Within r2SCAN+D4, a neutral Bi-on-Ga antisite in In6GaBi (space group P4/mmm) (32-atom cell, from the pure elements) (remark: doubtful: it includes the strain energy of another functional's geometry) is found to have a formation energy E_f of 0.13 eV.

A neutral Li-on-Cu antisite defect (LiCu) in KLiCu2Cl4 (space group I222, #23) (vs. pure elements, 32 atoms/cell) was studied in HSE06 hybrid DFT, where its formation energy E_f equals -2.12 eV.

Within HSE06 hybrid DFT, a neutral vacancy on the Ge sublattice (VGe) in Ba2NiGe (space group R3m, #160) (vs. pure elements, 28 atoms/cell) (remark: doubtful: it includes the strain energy of another functional's geometry) is found to have a formation energy E_f of 1.98 eV.

A neutral Rh-on-Y antisite defect (RhY) (9-fold site) in Y5Rh2Pd (space group Fmmm, #69) (vs. pure elements, 32 atoms/cell) was studied in r2SCAN meta-GGA, where its formation energy E_f equals 0.54 eV.

A neutral vacancy on the Pd sublattice (VPd) (site 1 of 4) in Pd13Tl9 (space group P-3m1, #164) (thallium-rich, 44 atoms/cell) was studied in HSE06 hybrid DFT (remark: doubtful: it includes the strain energy of another functional's geometry), where its formation energy E_f equals 0.62 eV.

Within r2SCAN meta-GGA, a neutral Cd vacancy (site 3 of 4) in Cd7ZnS8 (space group Imm2) (32-atom cell, from the pure elements) is found to have a formation energy E_f of 3.23 eV.

A neutral Sb-on-In antisite (site 3 of 3) in In3AlPSb3 (space group Pmm2) (32-atom cell, from the pure elements) was studied in rMS-RPBEl (remark: doubtful: it includes the strain energy of another functional's geometry), where its formation energy E_f equals 1.60 eV.

Neutral O in an interstitial position (O(i)) in Ti3PtSe6 (space group R-3, #148) (vs. pure elements, 30 atoms/cell) was studied in MACE-MPA-0 (machine-learned potential), where its formation energy E_f equals -1.81 eV.

A neutral Al-on-Ge antisite in Fe2AlGe (space group P4/mmm) (32-atom cell, from the pure elements) was studied in DFT-LDA (remark: doubtful: it includes the strain energy of another functional's geometry), where its formation energy E_f equals -0.66 eV.

Neutral H in an interstitial position (H(i)) in NbCo4Au (space group F-43m, #216) (vs. pure elements, 24 atoms/cell) was studied in r2SCAN+rVV10 (remark: doubtful: it includes the strain energy of another functional's geometry), where its formation energy E_f equals 0.46 eV.

Within DFT-LDA, a neutral As-on-Al antisite defect (AsAl) (site 2 of 2) in InAl2BAs4 (space group R3m, #160) (vs. pure elements, 32 atoms/cell) (remark: doubtful: it includes the strain energy of another functional's geometry) is found to have a formation energy E_f of 2.18 eV.

A neutral vacancy on the Pd sublattice (VPd) (12-fold site) in Pd6Sn2Te (space group P-62m, #189) (vs. pure elements, 27 atoms/cell) was studied in HSE06 hybrid DFT (remark: doubtful: it includes the strain energy of another functional's geometry), where its formation energy E_f equals 1.12 eV.

Neutral H in an interstitial position (H(i)) in SnSiGe2 (space group Amm2, #38) (vs. pure elements, 32 atoms/cell) was studied in r2SCAN+SOC (remark: doubtful: it includes the strain energy of another functional's geometry), where its formation energy E_f equals 1.37 eV.

A neutral Zr vacancy in ZrTiPd (space group P4/mmm) (54-atom cell, from the pure elements) was studied in MACE-MPA-0 (machine-learned potential), where its formation energy E_f equals 2.62 eV.

A neutral vacancy on the Pd sublattice (VPd) (site 3 of 4) in Ca2ZrPd9 (space group P4/mmm, #123) (vs. pure elements, 24 atoms/cell) was studied in TM (remark: doubtful: it includes the strain energy of another functional's geometry), where its formation energy E_f equals 1.42 eV.

A neutral vacancy on the Zn sublattice (VZn) (next to 4 Se) in CdZn3S2Se2 (space group P-4m2, #115) (vs. pure elements, 32 atoms/cell) was studied in HSE06 hybrid DFT (remark: doubtful: it includes the strain energy of another functional's geometry), where its formation energy E_f equals 4.53 eV.